{"formula": "amorphous InGaZnO₄ with a low mass density of 4.75 g cm⁻³", "case": "In atom (with a share of the trapped electrons; neighbours O at 2.13, 2.15, 2.25 and 2.33 Å; nearest metal In at 2.96 Å; 1.65 Å from the defect) at an O vacancy (charge 0; the missing O was bonded to 3 In; nearest metals In at 1.7 Å, In at 1.9 Å, In at 2.0 Å, Zn at 3.1 Å and Zn at 3.4 Å)", "xc": "r2SCAN meta-GGA", "remark": "a learned potential made the glass", "increase in s-electron count within the atomic sphere relative to the same atom without the defect": 0.11}